First-principles data

At the PBE0-D3(BJ)//ωB97X-D3(BJ) level, gaseous Ta(NtBu)H⁻ (doublet, anion of: (tert-butylimido)hydridotantalum) shows an electronic energy of the quartet relative to the doublet of 0.18 eV.
According to B2GP-PLYP-D3(BJ)//ωB97X-D3(BJ), gaseous MoO(NMe2)2⁻ (doublet, anion of: bis(dimethylamido)oxomolybdenum) has an electronic energy of the quartet relative to the doublet of 0.36 eV.